{"formula": "Se2 Te1", "sg": "C2, #5", "xc": "r²SCAN", "r2SCAN high-frequency relative permittivity": 15.87}
{"formula": "Ge2 Se1 Zn1", "sg": "R3m, #160", "xc": "r²SCAN", "r2SCAN high-frequency relative permittivity": 11.82}
{"formula": "Ge1 O6 Zn4", "sg": "I4̄2d, #122", "xc": "r²SCAN", "r2SCAN high-frequency relative permittivity": 3.67}
{"formula": "MgGa2GeN4", "sg": "I-42m", "xc": "r²SCAN", "r2SCAN high-frequency relative permittivity": 5.13}
{"formula": "InAlN2", "sg": "P-4m2", "xc": "r²SCAN", "r2SCAN high-frequency relative permittivity": 5.67}
{"formula": "baddeleyite-type niobium oxynitride", "sg": "P2₁/c, #14", "xc": "r²SCAN", "r2SCAN high-frequency relative permittivity": 9.39}
{"formula": "calcium nickel cobalt oxide CaNiCo₂O₆", "sg": "Cmcm, #63", "xc": "r²SCAN", "r2SCAN high-frequency relative permittivity": 7.29}
{"formula": "K2HgSnTe4", "sg": "I-4", "xc": "r²SCAN", "r2SCAN high-frequency relative permittivity": 6.52}